Computed values

CaCoGa6 (space group P4/mmm, #123); LDA; density of states within about 0.2 eV of the Fermi energy: 0.396 states/eV per atom